1. monoclinic Sn2SeSTe2 (space group No. 6): r²SCAN (remark: doubtful: it includes the strain energy of another functional's geometry) E_mix (ref. SnSTe and SnSeTe, both P21/m) 1.529 meV atom⁻¹
2. monoclinic Sn4Se3STe4 (space group No. 8): HSE (remark: doubtful: it includes the strain energy of another functional's geometry) E_mix (ref. SnSTe and SnSeTe, both P21/m) 0.390 meV atom⁻¹
3. Sn4SeS3Te4 (space group Cm): r²SCAN (remark: doubtful: it includes the strain energy of another functional's geometry) E_mix (ref. SnSTe and SnSeTe, both P21/m) 0.513 meV atom⁻¹